{"formula": "Cu2NF", "sg": "P-4m2", "case": "neutral N vacancy, 32-atom cell", "xc": "DFT (PBE)", "DOS within ~0.4 eV of EF [states/eV per atom]": 0.380}
{"formula": "NbMoSe2S2", "sg": "P3m1", "case": "neutral Se-on-Mo antisite (Se_Mo), 24-atom cell", "xc": "SCAN", "DOS within ~0.4 eV of EF [states/eV per atom]": 0.499}